| Formula | Space group | experimental value | Functional | Formation energy from the elements [eV atom⁻¹] |
|---|---|---|---|---|
| HfNbMo2N4 | P2/m | - | r2SCAN | -0.92 |
| Cr3Si-type trimolybdenum silicide | - | formation enthalpy -125.2 kJ/mol, or -0.3244 eV/atom (single crystal, 298 K) | r2SCAN+rVV10 | -0.34 |